Simulation summary

crystal & symmetry & system & functional & remark & result \\
\hline
YNbO$_4$ & P2/c, no. 13 & (010) face, film thickness 5.4 Å & DFT (PBEsol) & - & ionization energy 7.0 eV \\
V$_2$Rh$_3$ & Immm, no. 71 & (001) face, film thickness 20.6 Å & r2SCAN+SOC & - & theoretical band gap 0.0 eV \\
AgPSe & Pnma, no. 62 & - & DFT (PBEsol) & - & formation energy 0.0 eV/atom \\
In$_3$Al$_2$PSb$_4$ & R3m, no. 160 & (11-20) face, film thickness 8.8 Å & PBEsol+D3 & - & theoretical smallest direct gap 1.070 eV \\
ordered BaSe$_{0.25}$Te$_{0.75}$ & Pmmm, no. 47 & $\mathrm{S_{Te}}$ center (site 2 of 2), 1/12 substitution & GW (G0W0@r2SCAN) & - & theoretical widest gap near the Fermi level 2.674 eV; theoretical gap between filled and empty levels 2.674 eV \\
Fe$_3$CoNi$_6$ & P2$_1$/m, no. 11 & (010) face, film thickness 4.0 Å & r2SCAN+rVV10 & - & density of states within about 0.2 eV of the Fermi level 0.743 states/eV per atom; spin polarisation near the Fermi level -59.25 %; largest spin moment on one atom 3.206 μB \\
SrCaBi6 & P4/mmm & Ba substituting for Sr, 1 in 4 & DFT (r2SCAN) & doubtful & density of states within about 0.4 eV of the Fermi level 0.534 states/eV per atom \\
CaMg$_5$AlIn & C2/c, no. 15 & - & rMS-RPBEl & - & volume 24 Å³/atom \\
Fe$_3$Pd$_5$ & P4/mmm, no. 123 & (110) face, film thickness 9.6 Å & HSEsol & - & theoretical band gap 0.0 eV \\
NbPd & - & thin (101)-oriented layer, ~9 Å thick ({111} of the parent cubic lattice), outermost Nb replaced by Ta & DFT (r2SCAN) & - & work function 4.8 eV \\
CuCd$_2$GaS$_4$ & Cm, no. 8 & (010) face, film thickness 5.8 Å & HSE03 & - & theoretical band gap 1.7 eV \\
La$_2$FeIn$_8$ & P4/mmm, no. 123 & - & hybrid DFT (HSE06) & not the ground state & density of states within about 0.4 eV of the Fermi level 0.394 states/eV per atom; spin polarisation near the Fermi level -10.00 %; largest spin moment on one atom 3.093 μB \\
BaTi4O6 & P4/mmm & Mn substituting for Ti (4-fold site), 1 in 12 & DFT (r2SCAN) & - & density of states within about 0.4 eV of the Fermi level 0.337 states/eV per atom; spin polarisation near the Fermi level -12.13 %; net spin moment of the cell 1.164 μB; largest spin moment on one atom 2.204 μB \\
Sr2HfPbO6 & P21/c & (010) surface, 5.9 Å film & DFT (PBEsol) & - & ionization energy 5.2 eV \\
FePd$_4$ & I4/m, no. 87 & - & PBEsol+DMFT & - & largest lasting moment of a d shell in the paramagnet 3.046 μB; largest instantaneous moment of a d shell 3.143 μB \\
Sr$_3$Mg$_2$Al$_4$ & C2/m, no. 12 & (010) face, film thickness 9.6 Å & PET-OMat-S (machine-learned potential) & - & surface energy 0.6 J/m2 \\